Computed values

Mg3Gd in Fm-3m, (110) surface, 7.7 Å film / PBEsol (remark: not the ground state) / spin polarization near EF: -41.39 % / maximum local spin moment: 7.182 μ_B
Pt5NiCu6 in #71, (001) slab, 5.7 Å film / r2SCAN / spin polarization near EF: -28.89 % / maximum local spin moment: 0.855 μ_B
YMnAu4 in P4/mmm, (110) surface, 7.5 Å film / r2SCAN (remark: doubtful) / spin polarization near EF: -28.42 %
CrPt7 in #225, Fe on the Pt site (Fe_Pt) (next to 12 Pt), 3.57% Fe / HSE12 (remark: doubtful: the cells may be in different spin or electronic states, so their differences needn't come from the stated change) / spin polarization near EF: -14.00 % / total spin magnetic moment of the cell: 30.67 μ_B
Ba4FeBi3O12 in #229, neutral O vacancy (V_O) (next to 2 Bi), 40-atom cell / r2SCAN (remark: doubtful) / spin polarization near EF: 9.58 % / total spin magnetic moment of the cell: 8.36 μ_B
Co2CuAl2 in #139, (110) slab, 4.0 Å film / PBEsol / spin polarization near EF: -44.46 % / maximum local spin moment: 1.160 μ_B
Sr4RuFe3O12 in #123, neutral Fe vacancy (V_Fe) (site 1 of 3), 40-atom cell / r2SCAN / spin polarization near EF: 53.81 % / maximum local spin moment: 2.989 μ_B
EuIn4, (110) film, about 9 Å thick, with Sn for the outermost In / HISS / spin polarization near EF: 0.53 % / maximum local spin moment: 7.026 μ_B
Ta2NbWS8 in #156, vanadium on the Ta site (site 2 of 2), 1 in 6 / HSE06 / spin polarization near EF: -25.84 % / total spin magnetic moment of the cell: 3.282 μ_B / maximum local spin moment: 1.760 μ_B
CoCu2 in #187, (11-20) slab, 3.7 Å film / HSEsol (remark: doubtful) / spin polarization near EF: 3.25 %
RhNi4 in I4/m / MVS / spin polarization near EF: -76.68 % / maximum local spin moment: 0.871 μ_B
VSb3Se8 in #166, sheet, 1 layer / v2-sregTM (remark: doubtful) / spin polarization near EF: 15.72 %
Ta2WVS8 in #187 / r2SCAN+D3(BJ) / spin polarization near EF: -15.60 % / maximum local spin moment: 1.004 μ_B
CeY3S6 in #11, (010) slab, 7.8 Å film / PBEsol (remark: doubtful: differences from other cells or methods may come from unequal k-meshes, smearings or other settings) / spin polarization near EF: 95.74 %
Co2Pt in #62 / HSE06 (remark: doubtful: the cells may be in different spin or electronic states, so their differences needn't come from the stated change) / spin polarization near EF: -19.40 % / maximum local spin moment: 2.235 μ_B
Sr3LaFe4O12 in #229, neutral Sr vacancy (V_Sr), 40-atom cell / PBEsol (remark: doubtful) / spin polarization near EF: -30.57 % / total spin magnetic moment of the cell: 25.96 μ_B
TaFePt2 in I4/mmm, (100) surface, 3.8 Å film / HISS (remark: doubtful) / spin polarization near EF: -6.98 %
cubic BaFeO3 in Pm-3m / r2SCAN (remark: doubtful) / spin polarization near EF: 38.47 %
ErCoGa5 in #123 / PBEsol / spin polarization near EF: -72.13 % / maximum local spin moment: 2.509 μ_B
CrIr in P4/mmm, (110) surface, 13.1 Å film / r2SCAN (remark: doubtful: the run may have ended in a false, metastable or unconverged electronic or spin state) / spin polarization near EF: 27.39 % / maximum local spin moment: 3.179 μ_B
C15 YbNi2, neutral Yb vacancy (V_Yb), 24-atom cell / HISS / spin polarization near EF: -36.24 % / total spin magnetic moment of the cell: 6.228 μ_B / maximum local spin moment: 0.772 μ_B
L12 FePd3 in Pm-3m, (311) surface, 4.6 Å film / AM05 (remark: doubtful) / spin polarization near EF: -44.64 %
Ti3CoS6 in #148, neutral Ti vacancy (V_Ti) (site 1 of 2), 30-atom cell / LDA (remark: doubtful) / spin polarization near EF: -3.04 %
CoCu5Al in #160, (11-20) slab, 3.8 Å film / PBEsol / spin polarization near EF: -34.76 % / maximum local spin moment: 1.857 μ_B
ordered Hf0.5Ti0.5CoCuAl in #115, neutral Hf vacancy (V_Hf), 32-atom cell / r2SCAN (remark: doubtful) / spin polarization near EF: -5.62 % / maximum local spin moment: 1.401 μ_B
SnMoO4 in #109, W on the Mo site (W_Mo), 1 in 4 / r2SCAN+D3(BJ) (remark: not the ground state) / spin polarization near EF: 94.71 % / total spin magnetic moment of the cell: 8 μ_B / maximum local spin moment: 1.620 μ_B
MnCo5Al4 in #123, neutral interstitial C (C_i), 40-atom cell / PBEsol (remark: doubtful) / spin polarization near EF: 17.97 %
CaFe2SiP in #107, neutral Si vacancy (V_Si), 25-atom cell / HSEsol / spin polarization near EF: -0.35 % / maximum local spin moment: 2.905 μ_B
Fe in #139, In at a substitutional site (In_Fe), 1 in 36 / PBEsol (remark: doubtful) / spin polarization near EF: -1.14 %
Au5Ag2Zn5 in #12, Co on the Au site (Co_Au) (next to 4 Ag, 2 Au and 6 Zn), 1 in 15 / PBEsol / spin polarization near EF: -10.04 % / total spin magnetic moment of the cell: 0.758 μ_B / maximum local spin moment: 0.857 μ_B
MnCu2Al Heusler alloy in #225, (110) slab, 6.2 Å film / PBEsol (remark: doubtful) / spin polarization near EF: -27.11 %
TbHg in #221, (110) slab, 5.2 Å film / PBEsol / spin polarization near EF: -73.13 % / maximum local spin moment: 5.708 μ_B